First-principles data

At the r²SCAN level, a neutral Hf vacancy (site 3 of 4) in Hf3TiC2N2 (C2/m) (48-atom cell) shows a N(E) within ~0.4 eV of E_F of 0.225 states/eV per atom.
At the r²SCAN level, Ca2In8Ga (P4/mmm) shows a N(E) within ~0.4 eV of E_F of 0.432 states/eV per atom.
At the LDA level, a neutral missing Sn atom (v_{Sn}) (4-fold site) in SnSi3C (Cm) (30-site supercell) shows a N(E) within ~0.4 eV of E_F of 0.212 states/eV per atom.
At the PBEsol level, Ca3Au2Zn2Sb4 (P-3m1) shows a N(E) within ~0.4 eV of E_F of 0.145 states/eV per atom.